Computed values

- hexagonal Zr2AlO [P6_3/mmc, no. 194]: DFT (PBEsol) (remark: without LO-TO splitting) top zone-centre optical mode 471 cm^-1
- rhombohedral CdMg2S2Se [R3m, no. 160]: hybrid DFT (HSE06) (remark: without LO-TO splitting) top zone-centre optical mode 342 cm^-1
- tetragonal KBiZr2O6 [P4mm, no. 99], cell parameters taken from KBiTi2O6: hybrid DFT (HSE06) (remark: doubtful: it relaxed to a cell whose proportions differ from the given one's by over 8%; without LO-TO splitting) top zone-centre optical mode 904 cm^-1
- trigonal Se [P3_221, no. 154]: r2SCAN+D3(BJ) (remark: without LO-TO splitting) top zone-centre optical mode 277 cm^-1 [experiment: Se (trigonal selenium, P3121): highest zone-centre phonon 237 cm⁻¹ (single crystal, A1, Raman)]
- monoclinic NiCu2Sn4 [C2/m, no. 12], uniaxial [001] strain of +2%, laterally clamped: DFT (r2SCAN) (remark: without LO-TO splitting) top zone-centre optical mode 220 cm^-1
- InAl3As2SbP [Pm]: DFT (PBEsol) (remark: without LO-TO splitting) top zone-centre optical mode 378 cm^-1
- orthorhombic HfZr4 [Immm, no. 71]: PET-MAD-S 1.6 (machine-learned potential) (remark: without LO-TO splitting) top zone-centre optical mode 177 cm^-1
- monoclinic MgAuO2 [C2/m, no. 12]: DFT (PBEsol) (remark: without LO-TO splitting) top zone-centre optical mode 599 cm^-1
- trigonal In2GaAlP4 [P3m1, no. 156]: DFT (r2SCAN) (remark: without LO-TO splitting) top zone-centre optical mode 435 cm^-1
- trigonal BeZn5S4Te2 [P3m1, no. 156]: DFT (PBEsol) (remark: without LO-TO splitting) top zone-centre optical mode 503 cm^-1
- tetragonal Ag2CdPbS4 [I-42m, no. 121]: DFT (LDA) (remark: without LO-TO splitting) top zone-centre optical mode 293 cm^-1
- Gd2Ru3Pt [R-3m]: DFT (r2SCAN) (remark: doubtful; without LO-TO splitting) top zone-centre optical mode 243 cm^-1
- monoclinic FeCo4Pd [P2/m, no. 10]: PET-OMat-S (machine-learned potential) (remark: without LO-TO splitting) top zone-centre optical mode 285 cm^-1
- 1T-HfSe2 [P-3m1, no. 164], -2.4% (0001) biaxial strain: r2SCAN+D3(BJ) (remark: without LO-TO splitting) top zone-centre optical mode 234 cm^-1
- tetragonal BaMgGa2Al [I-4m2, no. 119]: DFT (r2SCAN) (remark: without LO-TO splitting) top zone-centre optical mode 240 cm^-1
- trigonal CdZn3S3Te [P3m1, no. 156], external pressure of 1 GPa: DFT (PBEsol) (remark: without LO-TO splitting) top zone-centre optical mode 338 cm^-1